DFT results

Task: estimate the DFT-PBE result for the (110) surface of Al3N2P (#36) (slab thickness = 10.1 Å).
Answer: ionization potential 5.62 eV

Q: What does DFT (LDA) give for the (110) surface of tiemannite (HgSe) (slab thickness = 13.0 Å)?
A: The ionization potential is 5.38 eV.
As measured, HgSe (F-43m) has an ionisation energy of 5.8 eV (photoelectric threshold).